Computed values

compound & symmetry & system & method & remark & result \\
\hline
clean (0001) surface of ruthenium & - & tetrakis(ethylmethylamido)hafnium adsorbed on a full inhibitor layer of butanal (bound by butanal → C4H7O* + ½ H2; 3.8 per nm²), slab cell with a surface area of 1.57 nm² & optB88-vdW//r²SCAN+rVV10 & not checked against measurements & E_ads of the molecule (negative = bound) -1.04 eV \\
amorphous oxide of Ga and Zn in the atomic ratio 1:2 & - & Ga atom (bonded to 4 O at 1.81 to 1.89 Å), pristine, quenched model 2 & HSE06 on r²SCAN geometries & such values missed their lab check; a learned potential made the glass & C_Q(⁷¹Ga) -8.2 MHz \\
the reaction COOH* → CO* + OH* on Al/Ir-terminated IrAl(110) & - & - & rev-vdW-DF2 & - & C-O bond length in the transition state (breaking bond) 1.57 Å; magnitude of the imaginary vibrational wavenumber at the saddle point, slab kept rigid 151 cm-1; transition-state net Bader charge of the adsorbate -0.75 e; ZPE correction to Ea,fwd -0.07 eV \\
single gas-phase pair of neutral Al and Ar atoms & - & pair energy minus the sum of the isolated-atom energies, lowest state found & scalar-relativistic r²SCAN & not checked against measurements & interaction energy at a separation of 0.9 Å 106.8 eV; interaction energy at a separation of 1 Å 75.35 eV; interaction energy at a separation of 1.1 Å 52.17 eV; interaction energy at a separation of 1.2 Å 35.45 eV; interaction energy at a separation of 1.3 Å 23.90 eV; interaction energy at a separation of 1.4 Å 16.13 eV \\
IrAl3 & P63/mmc & - & r²SCAN+rVV10//rev-vdW-DF2 & - & E_form -0.72 eV/atom \\
H-terminated Si(100)-(2×1) (one H per dimer atom) & - & etch step (*Si)2(*SiH)Si(OCH3) + HF(g) → (*Si)2SiF(OCH3) + *SiH2 (HF breaking the Si-Si dimer bond), 1.18 nm² slab model & r²SCAN+rVV10 & this method missed its lab check on barriers & E(TS) − E(adsorbed reactants) 1.62 eV; ΔETS vs. isolated reactants 1.12 eV; backward barrier 2.64 eV \\
gas-phase dissociative electron attachment e⁻ + MoCpMe(CO)3 → MoMe(CO)3 + Cp⁻ & - & - & r²SCAN-D4//ωB97X-D3(BJ) & not checked against measurements & thermodynamic threshold (T = 0 K) 2.10 eV \\
electron-impact cracking of CHFBr2 gas to CHBr2⁺ + F + 2e⁻ & - & - & r²SCAN-D4//ωB97X-D3(BJ) & - & thermodynamic threshold (T = 0 K) 12.59 eV \\
aqueous [Cu(C5HF6O2)(H2O)2] & - & distorted tetrahedral, singlet, ligand bound by 2 carbonyl O; ligand, in any protonation state: hexafluoroacetylacetonate & B3LYP-D4/C-PCM with no outer waters & - & distance from the most positive H to its bonded O atom 0.971 Å; vibrational ZPE 294.4 kJ mol⁻¹; co-ordination number of the copper centre 4 \\
indium gallium zinc oxide (ZnInGaO4) & R3m, no. 160 & point defect Li(In), ordered structure, charge state -2, phonon-carrier scattering neglected, defect concentration 1×10²⁰ cm⁻³, directionally averaged & PBEsol (partly with r²SCAN force constants) + T-matrix and Boltzmann transport & the same calculation in r2SCAN missed its lab check on dopants that give free carriers; the defect's scattering is probably a little low; the real, disordered material conducts heat much less well; rough, as an atom is too loosely held to be harmonic & lattice thermal conductivity at 300 K with defect scattering from force-constant changes only 16.3 W/m·K \\
aqueous cleavage of the Si-N bond of SiCl(OH)2-NHSiH3 (a cluster model of nitride with leftover Cl) by HF & - & 1 M etchant, 3 more waters treated explicitly, associative channel & r²SCAN-D4/SMD//B3LYP-D4 & this method missed its lab check; the change with temperature is unreliable; ωB97M-V's Si-N barriers are far below those from measured etch rates & decadic logarithm of the Eyring–Polanyi rate per bond in s⁻¹ at 80 °C with etchant at 1 mol dm⁻³ 5.6 \\
gaseous Pt(CO)3(PH3) & - & name: tricarbonyl(phosphine)platinum & ωB97M-V without VV10//ωB97X-D3(BJ) & - & μ 2.84 D \\
pristine molybdenum (110) substrate & - & O atom (bonded to N, and to 2 Mo of the surface) of intact adsorbed NO, adsorbate coverage of 0.89 per nm² & r²SCAN ΔSCF on r²SCAN+rVV10 geometries & not checked against measurements & XPS chemical shift of O 1s vs. O bonded to 2 H in H2O(g) (adsorbate-free surface work function added) -3.94 eV; initial-state contribution to ΔCEBE(O 1s) w.r.t. O bonded to 2 H in an isolated H2O molecule, with the work function φ of the adsorbate-free slab added 2.11 eV; relaxation contribution to the O 1s chemical shift relative to O bonded to 2 H in the free H2O molecule, after addition of the adsorbate-free substrate's work function -6.05 eV \\
one Ga atom on free-standing graphene with a single C vacancy & - & at the transition state for passing through & r²SCAN+rVV10 & - & absolute out-of-plane displacement from the sheet mid-plane 0.06 Å; Bader charge of Ga 1.31 e; shortest Ga-C distance 1.74 Å; deformation energy, E_def, of the 2D sheet 2.17 eV \\
wurtzite GaN doped with 16.7% Sc on the cation sites & - & (0001) film, +2% biaxial strain, Ga40Sc8N48 SQS cell, homogeneous polarization switching via the h-BN-like structure & r²SCAN+rVV10 & this method missed its lab check; real films switch at far lower fields & intrinsic coercive field for forward switching, from the steepest slope of the energy path 28.1 MV/cm; intrinsic coercive field from max. dE/dP along the path, backward switching 28.3 MV/cm \\
B-for-Te substitution in a freestanding 2H-phase MoTe2 monolayer & - & - & HSE & such sites, shapes and spins missed their lab check & total magnetic moment (spin only) in charge state -1 0.0 μB; distance from B to the nearest Mo atom, charge state q = -1 2.15 Å; Bader charge of the B atom in charge state -1 -0.42 e \\
polar Pca2₁ phase of HfO2 with 12.5 cat.% Gd and 12.5 cat.% Nb & - & fully relaxed, one Hf24Gd4Nb4O64 special quasirandom structure (SQS), single-domain, x_1 along the long axis and x_3 along P, with P referenced to fluorite & HSE & not checked against measurements & elastic stiffness constant C11 255 GPa; elastic stiffness constant C22 372 GPa; elastic stiffness constant C33 364 GPa; elastic stiffness constant C23 113 GPa; elastic stiffness constant C13 63 GPa; elastic stiffness constant C12 92 GPa \\
gas-phase reaction Zn(C2H5)I → Zn(C2H5) + I & - & - & a collision-limit estimate on ωB97M-V//PBE0-D3(BJ) with Lindemann falloff & not checked against measurements & log k upper limit (base 10, k in s⁻¹) at 300 °C and 100 Pa N2 -12.7 \\
gaseous FeCpCl(CO)⁺ & - & quartet, cation of: carbonylchloro(cyclopentadienyl)iron & PBE0-D3(BJ)//ωB97X-D3(BJ) & - & Eel(doublet) − Eel(quartet) 0.42 eV; ΔE_elec(sextet − quartet) 0.54 eV \\
a-TiO2(101) (a = anatase), initially bare, with 0.9 O per nm² each replaced by 2 F & - & reaction O(surface) + 2 HF(g) → 2 F(surface) + H2O(g), A = 1.16 nm² per surface cell & HSE06//r²SCAN+rVV10 & not checked against measurements & mean energy change of the reaction on going from zero to this coverage -1.33 eV \\
monoclinic HfO2 & P21/c & Si on Hf's site, charge +1, spin 1/2, about C1 symmetry, nucleus: Si with 5 O at 1.71 to 1.88 Å, part of the defect, 2.76 Å from the atom with the most spin & r²SCAN on HSE06 geometries & the isotropic part lacks core polarization & ²⁹Si isotropic hyperfine coupling constant 16.7 MHz; b(²⁹Si) (A∥ = a + 2b) -0.48 MHz \\
gas-phase reaction W(OtBu)5 → W(OH)(OtBu)4 + Me2C=CH2 & - & - & transition-state theory on ωB97M-V & not checked against measurements; the functionals disagree widely & lg(k∞/s⁻¹) at T = 200 °C -5.1; lg(k∞/s⁻¹) at T = 300 °C -1.9; lg(k∞/s⁻¹) at T = 400 °C 0.4 \\
aqueous-phase ligand exchange [Pd(H2O)4]²⁺ + C3H3N2⁻ → [Pd(C3H4N2)(OH)(H2O)2]⁺ + H2O & - & ligand, in any protonation state: pyrazole & PBE0-D3(BJ)/SMD//B3LYP-D4 with no outer waters & the same calculation in ωB97M-V/SMD missed its lab check; the method's mean absolute error on like measurements is 8.8 log units & common logarithm of the equilibrium binding constant at 25 °C 32.9 \\
gas-phase reaction SiF3CH3 → CH3 + SiF3 & - & - & a collision-limit estimate on PBE0-D3(BJ) with Lindemann falloff & not checked against measurements & log k upper limit (base 10, k in s⁻¹) at 300 °C and 100 Pa N2 -19.3 \\